Mg4InAsSe4 [R3m] was studied in r2SCAN, where its G equals 19 GPa and its Young modulus equals 52 GPa.
Ga₃Ni₄Sc₁₃ [P4₂/nmc] was studied in r2SCAN, where its charge-current spin polarization Pj (majority spin positive) equals 0.00 %.
TeTl [Fm-3m] was studied in r²SCAN+rVV10, where its G equals 9 GPa and its Young modulus equals 24 GPa.
Within r2SCAN, Po₂Te [C2] is found to have a bulk elastic modulus of 25 GPa.